Computed values

* LaAl2Ge2 [P-3m1], r2SCAN structure: r²SCAN + Boltzmann transport with a constant mean free path (remark: this method missed its lab check; so anisotropic that a polycrystal's value can lie far from the mean) apparent carrier density from the size of the mean Hall coefficient at 295 K 1.09 ×10²² cm⁻³, Hall mobility at 295 K per nm of mean free path 3.11 cm²/(V s)
* hydrogenated amorphous silicon carbonitride (SiCN:H) with 39% H (modelled as Si36N22C28H54), reaction Si-H + H2 → Si-H + H2 of one molecule with one Si-H bond, at one 1.48 Å bond picked as typical, with the attacked Si bonded to 1 H, 1 N and 2 C, and the leaving H to 1 Si, with the molecule beside it, before it reacts: r²SCAN+rVV10 (remark: the glass is a bond-switching model) Bader charge of the attacked Si 2.81 e, Bader charge of the leaving H -0.67 e, Bader charge of the molecule's attacking H 0.01 e, Bader charge of the transferred H -0.02 e
* step H2O* + I* → HI* + OH* on the Si-terminated (112) facet of the tetragonal phase of WSi2: harmonic transition-state theory on RPBE//rev-vdW-DF2 (remark: a lower minimum lies just before the saddle) log10 of the forward rate constant in s⁻¹ (200 °C, per site at unit coverages) 9.7, log10 of the forward rate constant in s⁻¹ (300 °C, per site at unit coverages) 10.1, log10 of the forward rate constant in s⁻¹ (400 °C, per site at unit coverages) 10.4
* water-solvated [VO2(C2H4NO2)(H2O)] complex, distorted trigonal bipyramidal, singlet, ligand bound by 1 amine N and 1 carboxyl O; ligand, in any protonation state: glycinate: ωB97M-V/SMD//B3LYP-D4 with no outer waters intrinsic atomic orbital charge on V 1.40 e, intrinsic atomic orbital charge on the glycinate ligand -0.37 e, mean intrinsic atomic orbital charge per oxo ligand -0.62 e, intrinsic atomic orbital charge on the water ligand 0.21 e, intrinsic atomic orbital charge on the most positive H 0.450 e